{"compound": "LaFeSi₃", "space_group": "I4mm, #107", "system": "neutral V(Fe), 25-atom cell", "method": "r2SCAN meta-GGA", "density of states within about 0.4 eV of the Fermi level [states/eV per atom]": 0.408}